DFT results

When the reaction Ge-O-H* + SiMe3(NMe2) → Ge-O-SiMe3* + HNMe2 (next cycle's ligand exchange; following O-H* + GeCl4 → O-GeCl3* + HCl and then O-GeCl3* + H2O → O-GeCl2(OH)* + HCl and then O-GeCl2(OH)* + H2O → O-GeCl(OH)2* + HCl and then O-GeCl(OH)2* + H2O → O-Ge(OH)3* + HCl; the grafted Ge is bonded to one O of the surface) on α-cristobalite SiO2(101) with 4.9 single silanols per nm² (1.63 nm² cell) is calculated with HSE06-D3(BJ)//r²SCAN+rVV10, the computed gap of the thin slab with its surface states (before the step) is 7.57 eV, the highest occupied level of the slab (before the step, relative to vacuum) is -9.00 eV, the lowest unoccupied level of the slab (before the step, relative to vacuum) is -1.44 eV, the computed gap of the thin slab with its surface states (at the transition state) is 5.78 eV, the computed gap of the thin slab with its surface states (after the step, with any gaseous product gone) is 6.47 eV and the highest occupied level of the slab (after the step, with any gaseous product gone, relative to vacuum) is -8.02 eV.